DFT results

Compound	Case	Functional	Remark	Ratio of proton to deuteron diffusivity at 100 °C	Ratio of proton to deuteron diffusivity at 200 °C	Ratio of proton to deuteron diffusivity at 300 °C	Ratio of proton to deuteron diffusivity at 400 °C
H at an interstitial site in amorphous In-Ge oxide (In:Ge = 5:1 at. ratio)	155-atom supercell, sample 2	r2SCAN + transition-state theory	a learned potential made the glass; not checked against measurements	1.4	1.3	1.3	1.3
H at an interstitial site in amorphous In-Si oxide (In:Si = 5:1 at. ratio)	155-atom supercell, sample 4	r2SCAN + transition-state theory	a learned potential made the glass; not checked against measurements	2.0	1.8	1.7	1.6